We ran HSE06 on r2SCAN geometries on a Ga atom (neighbours O at 1.81, 1.82, 1.83 and 1.87 Å; nearest metal In at 2.97 Å; 3.51 Å from the defect) at interstitial H (charge 0; as H on metal; nearest metals Zn at 1.7 Å, Ga at 2.1 Å, Zn at 2.8 Å, Ga at 3.2 Å and In at 3.4 Å) in amorphous InGaZnO₄ quenched at 3 K/ps (remark: a learned potential made the glass; this form is never the stable one in HSE06) and found that its net s spin on the atom (in its PAW sphere) is -0.001 electrons, its net p spin on the atom (in its PAW sphere) is 0.001 electrons and its net d spin on the atom (in its PAW sphere) is 0.002 electrons.
When an O atom (neighbours Zn at 1.95 Å (which has 4 O), Zn at 2.00 Å (4 O), Zn at 2.02 Å (4 O), Zn at 2.11 Å (3 O); 2.23 Å from the defect) at an O vacancy (charge +1; the missing O was bonded to 4 Zn; nearest metals Zn at 1.8 Å, Zn at 2.1 Å, Zn at 2.3 Å, Zn at 2.5 Å and Zn at 3.4 Å) in amorphous Ga-Zn oxide (Ga:Zn = 1:5) is calculated with r²SCAN (remark: a learned potential made the glass; this form is never the stable one in HSE06), the net s spin on the atom (in its PAW sphere) is 0.007 electrons and the net p spin on the atom (in its PAW sphere) is 0.038 electrons.
We ran HSE06 on r2SCAN geometries on an O atom (neighbours Ga at 1.83 Å (which has 4 O), Ga at 1.91 Å (3 O), Ga at 1.92 Å (4 O); 2.87 Å from the defect) at an O vacancy (charge +1; the missing O was bonded to 2 Ga and 1 Zn; nearest metals Ga at 1.6 Å, Zn at 2.6 Å, Ga at 2.7 Å, Ga at 2.9 Å and Ga at 3.1 Å) in amorphous In-Ga-Zn oxide (In:Ga:Zn = 1:2:1) (remark: a learned potential made the glass; this form is never the stable one in HSE06) and found that its net s spin on the atom (in its PAW sphere) is 0.009 electrons and its net p spin on the atom (in its PAW sphere) is 0.046 electrons.
When an O atom (neighbours Ga at 1.89 Å (which has 3 O), Ga at 1.91 Å (5 O), Ga at 2.22 Å (5 O), Ga at 2.32 Å (5 O); 3.08 Å from the defect) at an O vacancy holding one H (charge 0; as H on metal; the missing O was bonded to 3 Ga; nearest metals Ga at 1.7 Å, Ga at 1.8 Å, Ga at 2.1 Å, Ga at 3.4 Å and Ga at 3.4 Å) in Ga₂O₃ in the amorphous state is calculated with r²SCAN (remark: a learned potential made the glass; this form is never the stable one in HSE06), the net s spin on the atom (in its PAW sphere) is 0.004 electrons and the net p spin on the atom (in its PAW sphere) is 0.071 electrons.
We ran LAK on r2SCAN geometries on a Ga atom (neighbours O at 1.89, 1.89, 1.91 and 1.93 Å; nearest metal Ga at 3.03 Å; 4.75 Å from the defect) at an O vacancy (charge +1; the missing O was bonded to 2 Ga and 1 Zn; nearest metals Ga at 1.7 Å, Ga at 2.5 Å, Zn at 2.8 Å, Ga at 3.4 Å and Ga at 3.6 Å) in Ga-Zn-O in the amorphous phase (Ga:Zn at. ratio 5:1) (remark: a learned potential made the glass; it may ionize in a larger cell; this form is never the stable one in HSE06) and found that its net s spin on the atom (in its PAW sphere) is 0.035 electrons, its net p spin on the atom (in its PAW sphere) is 0.028 electrons and its net d spin on the atom (in its PAW sphere) is 0.012 electrons.
We ran r²SCAN on a Ga atom (neighbours O at 1.85, 1.86 and 1.90 Å; nearest metal Zn at 2.85 Å; 3.9 Å from the defect) with the most spin in its sphere at an O vacancy holding one H (charge 0; as H on metal; the missing O was bonded to 4 Zn; nearest metals Zn at 1.7 Å, Zn at 2.0 Å, Zn at 2.3 Å, Zn at 2.7 Å and Zn at 3.2 Å) in Ga-Zn-O in the amorphous phase (Ga:Zn at. ratio 1:2) (remark: a learned potential made the glass; it may ionize in a larger cell; this form is never the stable one in HSE06) and found that its net s spin on the atom (in its PAW sphere) is 0.139 electrons, its net p spin on the atom (in its PAW sphere) is 0.118 electrons and its net d spin on the atom (in its PAW sphere) is 0.001 electrons.
We ran LAK on r2SCAN geometries on an In atom (neighbours O at 2.02, 2.14, 2.16, 2.20 and 2.24 Å; nearest metal Zn at 2.99 Å; 2.41 Å from the defect) at an O vacancy (charge +1; the missing O was bonded to 4 In; nearest metals In at 2.2 Å, In at 2.3 Å, In at 2.4 Å, In at 2.5 Å and In at 3.2 Å) in amorphous In-Ga-Zn oxide (In:Ga:Zn = 4:2:3) (remark: a learned potential made the glass; it may ionize in a larger cell; this form is never the stable one in HSE06) and found that its net s spin on the atom (in its PAW sphere) is 0.018 electrons, its net p spin on the atom (in its PAW sphere) is 0.013 electrons and its net d spin on the atom (in its PAW sphere) is 0.004 electrons.
We ran r²SCAN on an In atom (neighbours O at 2.13, 2.29, 2.31 and 2.32 Å; nearest metal Ga at 3.14 Å; 1.23 Å from the defect) with the most spin in its sphere at an O vacancy (charge +1; the missing O was bonded to 1 In and 2 Ga; nearest metals In at 1.2 Å, Ga at 2.6 Å, Ga at 3.1 Å, Ga at 3.3 Å and Zn at 3.4 Å) in amorphous In-Ga-Zn oxide (In:Ga:Zn = 1:4:1) (remark: a learned potential made the glass; this form is never the stable one in HSE06) and found that its net s spin on the atom (in its PAW sphere) is 0.260 electrons, its net p spin on the atom (in its PAW sphere) is 0.084 electrons and its net d spin on the atom (in its PAW sphere) is -0.005 electrons.